## adsorbed MoI₄ on Mo(110) with preadsorbed Si at 10.7 atoms/nm², 1.12 nm² cell
rev-vdW-DF2 results
remark: an adsorbed state may be short-lived
shortest bond from adsorbate Mo to surface Si: 2.49 Å
shortest bond from adsorbate Mo to surface Mo: 3.44 Å
shortest bond from adsorbate I to surface Si: 2.57 Å
longest Mo-I bond length within the adsorbate: 2.96 Å